At the LAK on r2SCAN geometries level, a Ga atom (bonded to 5 O; 3.83 Å from the defect) at interstitial H (charge -1; as H on metal; nearest metals Ga at 1.6 Å, Ga at 2.8 Å, Ga at 2.9 Å, Ga at 3.0 Å and Ga at 3.2 Å) in amorphous Ga2O3 (remark: such values missed their lab check; a learned potential made the glass; usually not the lowest form at this charge) shows a nuclear quadrupole coupling constant C_Q of ⁷¹Ga of 21.5 MHz.